Compound	Space group	System	Theory	Remark	Surface energy per unit area [J/m²]	observed
wurtzite aluminum arsenide(11-20) surface	P63mc	thickness t = 10.0 Å	PET-OMat-S (machine-learned potential)	-	0.6	-
h-Al2Ti(100) surface	-	thickness t = 11.8 Å	EAM (force field)	-	1.0	-
Si4TaTi(110) surface	F222	thickness t = 6.2 Å	r²SCAN	doubtful: it includes the strain energy of another functional's geometry	2.6	-
tetrataenite (FeNi)	-	(110) surface, thickness t = 5.2 Å	PBEsol	-	2.8	-
B1 strontium sulphide(110) surface	-	thickness t = 12.7 Å	SevenNet-0 (machine-learned potential)	-	0.8	-
bcc iron(001) surface	Im-3m	thickness t = 9.9 Å	MEAM (force field)	-	2.5	Fe (Im-3m): mean surface energy 2 J/m²
ZrVSe4	Pc	(010) surface, 19.0 Å film	MACE-MPA-0 (machine-learned potential)	-	0.6	-
W (tungsten)	-	(110) surface, thickness t = 6.7 Å	PW91	doubtful: it includes the strain energy of another functional's geometry	3.4	W (Im-3m): mean surface energy 2.9 J/m² (crystal-vapour)